Computed values

formula & symmetry & system & functional & remark & result \\
\hline
sinoite (Si2N2O) & - & Sc atom occupying a Si lattice site, ground-state configuration in each charge state & HSE06 & not checked against measurements & Ω_rel for q = -1 with EF at the valence-band maximum 14.8 Å^3; defect relaxation volume in charge state -1 at EF = E_CBM 5.5 Å^3; gradient of formation energy against tensile biaxial strain, (001) plane, charge -1, p-type limit (EF at VBM) -248 meV/%; strain derivative of the defect formation energy under uniaxial tension along [100], charge state -1, Fermi level at the VBM -139 meV/% \\
wurtzite AlN & P63mc & Be on Al's site next to Ca on Al's site, in its lowest form at each charge & HSE06 & not checked against measurements & relaxation volume in charge state 0 6.2 Å^3; rate of change of formation energy with (001) in-plane biaxial tensile strain at charge 0 -101 meV/%; strain sensitivity of the defect formation energy under [100] uniaxial tensile stress, signed minimum over orientations (q = 0) -106 meV/%; strain sensitivity of the defect formation energy under [100] uniaxial tensile stress, signed maximum over orientations (q = 0) 59 meV/% \\
TiSi2 & Cmcm & Cl migration by the interstitial mechanism, on the way Cl takes a site of Si and pushes that atom out, at the highest saddle for diffusion in three dimensions, Cl next to 3 Si and 4 Ti, host Si displaced off the lattice sites & r²SCAN & rough, from a coarse k-mesh & relaxation volume 29.1 Å^3 \\
titanium aluminum carbide (Ti2AlC) & P6_3/mmc & interstitial P atom, lowest-energy site, P coordinated by 3 Al and 6 Ti & r²SCAN & rough, from a coarse k-mesh & relaxation volume 2.4 Å^3 \\
rutile GeO2 & - & Cr atom occupying a Ge lattice site, ground-state configuration in each charge state & HSE06 & not checked against measurements & Ω_rel for q = -1 with EF at the valence-band maximum 3.2 Å^3; defect relaxation volume in charge state -1 at EF = E_CBM -5.3 Å^3 \\
cubic TaC & - & Cu atom occupying a Ta lattice site & r²SCAN & not checked against measurements & relaxation volume -0.4 Å^3; slope of the defect formation energy versus biaxial strain in the (001) plane (tensile positive) 13 meV/%; strain derivative of the defect formation energy under uniaxial tension along [100] 5 meV/% \\
sapphire (Al2O3) & - & complex formed by a C atom occupying an Al lattice site and a C atom occupying an O lattice site, ground-state configuration in each charge state & DD-r2SCAN & not checked against measurements & relaxation volume in charge state 0 3.0 Å^3 \\
zinc-blende GaSb & F-43m & vanadium atom occupying a Ga lattice site, ground-state configuration in each charge state & HSE06 & not checked against measurements & Ω_rel for q = -1 with EF at the valence-band maximum 5.3 Å^3; defect relaxation volume in charge state -1 at EF = E_CBM -19.2 Å^3; gradient of formation energy against tensile biaxial strain, (001) plane, charge -1, p-type limit (EF at VBM) -20 meV/%; lowest slope of formation energy vs. tensile strain among defect orientations, uniaxial stress along [110], charge -1, Fermi level at the valence band maximum -24 meV/%; strain coefficient of the formation energy (tension positive) for uniaxial loading along [110] with free lateral relaxation, most positive over orientations, charge -1, Fermi level at EV 4 meV/% \\
fcc Pt & - & Au–vacancy pair, in the most stable geometry along its diffusion pathway & PBEsol & a rival form or path lies close; this method missed its lab check & relaxation volume -4.7 Å^3 \\
titanium nitride (Ti2N) & P4_2/mnm & B diffusing interstitially, highest saddle point on the [001] migration path, B adjacent to 4 Ti and 4 N & r²SCAN & rough, from a coarse k-mesh & relaxation volume 5.3 Å^3 \\
bixbyite In2O3 & - & complex formed by a C atom occupying an O lattice site and a W atom occupying an In lattice site, ground-state configuration in each charge state & DD-r2SCAN & not checked against measurements & Ω_rel for q = +1 with EF at the valence-band maximum -1.0 Å^3; defect relaxation volume in charge state +1 at EF = E_CBM 4.7 Å^3; gradient of formation energy against tensile biaxial strain, (001) plane, charge +1, p-type limit (EF at VBM) 12 meV/%; lowest slope of formation energy vs. tensile strain among defect orientations, uniaxial stress along [110], charge +1, Fermi level at the valence band maximum -13 meV/%; strain coefficient of the formation energy (tension positive) for uniaxial loading along [110] with free lateral relaxation, most positive over orientations, charge +1, Fermi level at EV 21 meV/% \\
4H-SiC & P63mc & Be on Si's site next to Mg on Si's site, in its lowest form at each charge & r²SCAN & the spin is unsure; not checked against measurements & Ω_rel for q = -2 with EF at the valence-band maximum 6.3 Å^3; defect relaxation volume in charge state -2 at EF = E_CBM 5.6 Å^3; gradient of formation energy against tensile biaxial strain, (001) plane, charge -2, p-type limit (EF at VBM) -35 meV/%; lowest slope of formation energy vs. tensile strain among defect orientations, uniaxial stress along [100], charge -2, Fermi level at the valence band maximum -74 meV/%; strain coefficient of the formation energy (tension positive) for uniaxial loading along [100] with free lateral relaxation, most positive over orientations, charge -2, Fermi level at EV 84 meV/% \\